When SnSi8C in R3m is calculated with PBEsol (remark: without LO-TO splitting), the maximum zone-center phonon frequency (no LO-TO splitting) is 718 cm-1.
We ran TASK on LaSeF in R-3m and found that its hole eff. mass (directional harmonic avg.) is 0.884 m_0.
When the magnesium aluminum selenide MgAl2Se4 in P-42m is calculated with PBEsol, the volume per atom is 24.8 Å^3/atom.
When CaHe2HfF6 in Fm-3m is calculated with HSE06, the calculated smallest direct gap is 10.12 eV.